First-principles data

| formula | symmetry | system | theory | remark | enthalpy of formation [eV/atom] | observed |
|---|---|---|---|---|---|---|
| NbW₃Si₈ | Immm, No. 71 | - | PET-OMat-S (machine-learned potential) | - | -0.4 | - |
| InGaAlAs₃ | P3m1, No. 156 | - | SevenNet-0 (machine-learned potential) | - | -0.3 | - |
| ScLuAl₂O₆ | P3̄m1, No. 164 | - | rSCAN | doubtful: it includes the strain energy of another functional's geometry | -3.7 | - |
| germanium(IV) oxide | I4/m, No. 87 | - | PBE+D3 | doubtful: it includes the strain energy of another functional's geometry | -1.6 | GeO2 (amorphous): formation enthalpy = -539.39 kJ/mol (298 K) |
| ordered Hf₀.₂₅Ti₀.₇₅NCl | Cmm2, No. 35 | - | PBE+D3(BJ) | - | -1.7 | - |
| Sr2HfRuO6 | I4/m | - | LDA | doubtful: it includes the strain energy of another functional's geometry | -3.0 | - |
| FeNbO4 | Cmmm | spins ferromagnetic | WC | - | -2.0 | - |
| Sr2WReO6 | Fm-3m | - | PBE | doubtful: it includes the strain energy of another functional's geometry | -2.2 | - |
| Re2AgGa | P4/mmm | - | PET-OMat-S (machine-learned potential) | - | 0.7 | - |
| Pd₃Cd₇ | Im3̄m, No. 229 | - | PET-OMat-S (machine-learned potential) | - | -0.2 | - |
| Zr2TaCo2Si3 | Cmc21 | - | PBEsol | - | -0.9 | - |
| SrAl₂HfO₆ | R32, No. 155 | - | PBEsol | doubtful: it includes the strain energy of another functional's geometry | -3.1 | - |